Calculated properties

| formula | case | functional | remark | result |
|---|---|---|---|---|
| gas-phase reaction TiBr₄ + PH₃ → Ti(PH₂)Br₃ + HBr | - | ωB97M-V//ωB97X-D3(BJ) | this method missed its lab check on transition metals' reaction enthalpies | reaction enthalpy at 298 K 112.7 kJ/mol; Gibbs energy of reaction at 100 °C and 1 bar 104.3 kJ/mol; Gibbs energy of reaction at 200 °C and 1 bar 101.6 kJ/mol; Gibbs energy of reaction at 300 °C and 1 bar 98.8 kJ/mol; Gibbs energy of reaction at 400 °C and 1 bar 95.8 kJ/mol |
| gas-phase reaction MoOClI₃ + HI → MoOI₄ + HCl | - | PW6B95-D3(BJ)//ωB97X-D3(BJ) | the same calculation in ωB97M-V missed its lab check on transition metals' reaction enthalpies | reaction enthalpy at 298 K 0.8 kJ/mol |
| gas-phase silylation Hf(N(CH3)2)3Cp + SiH4 → Hf(N(CH3)2)2(SiH3)Cp + HN(CH3)2 | - | PW6B95-D3(BJ)//ωB97X-D3(BJ) | not checked against measurements | reaction enthalpy at 298 K 67.7 kJ/mol |
| the gas-phase abstraction SiH(N(CH3)2)3 + H → SiH(N(CH2)(CH3))(N(CH3)2)2 + H2 | - | ωB97M-V//ωB97X-D3(BJ) | - | reaction enthalpy at 298 K -52.6 kJ/mol; Gibbs energy of reaction at 100 °C and 1 bar -63.6 kJ/mol; Gibbs energy of reaction at 200 °C and 1 bar -66.9 kJ/mol; Gibbs energy of reaction at 300 °C and 1 bar -70.3 kJ/mol; Gibbs energy of reaction at 400 °C and 1 bar -73.9 kJ/mol |
| the gas-phase abstraction Ir(EtCp)(CO)2 + H → Ir(cyclo[C(CHCH3)CHCHCHCH])(CO)2 + H2 | - | PW6B95-D3(BJ)//ωB97X-D3(BJ) | the same calculation in ωB97M-V missed its lab check on transition metals' reaction enthalpies | reaction enthalpy at 298 K -71.0 kJ/mol |
| gas-phase oxidative addition Ru(Me-amd)2(CO) + Si2H6 → Ru(Me-amd)2(SiH3)2(CO) | Me-amd: N,N'-dimethylacetamidinate | r2SCAN-D4//ωB97X-D3(BJ) | the same calculation in ωB97M-V missed its lab check on transition metals' reaction enthalpies; a species has a lower, rearranged form; the bond is only partly broken in the product | reaction enthalpy at 298 K -125.5 kJ/mol |
| gas-phase reaction AlF₃ + HBr → AlBrF₂ + HF | - | PW6B95-D3(BJ)//ωB97X-D3(BJ) | - | reaction enthalpy at 298 K 24.9 kJ/mol |
| gas-phase abstraction Al(CH3CH(CH3)O)(CH3)2 + NH2 → Al(CH3CH(CH3)O)(CH2)(CH3) + NH3 | - | CCSD(T)//ωB97X-D3(BJ) | - | reaction enthalpy at 298 K -34.8 kJ/mol |
| gas-phase reaction Ta(CH₃O)₄(OH) + H₂O → Ta(CH₃O)₃(OH)₂ + CH₃OH | - | r2SCAN-D4//ωB97X-D3(BJ) | the same calculation in ωB97M-V missed its lab check on transition metals' reaction enthalpies | reaction enthalpy at 298 K 10.4 kJ/mol |
| Nb(CH₃O)₅ + CH₃ → Nb(CH₃O)₄(HCHO) + CH₄ (abstraction, gas phase) | - | PW6B95-D3(BJ)//ωB97X-D3(BJ) | the same calculation in ωB97M-V missed its lab check on transition metals' reaction enthalpies | reaction enthalpy at 298 K -60.9 kJ/mol |
| the gas-phase protolysis GeH2F2 + HF → GeHF3 + H2 | - | r2SCAN-D4//ωB97X-D3(BJ) | - | reaction enthalpy at 298 K -67.4 kJ/mol |
| exchange reaction Al(CH₃)₂Cl(g) + TiCl₄(g) → Al(CH₃)Cl₂(g) + Ti(CH₃)Cl₃(g) | - | CCSD(T)//ωB97X-D3(BJ) | not checked against measurements | reaction enthalpy at 298 K -1.7 kJ/mol |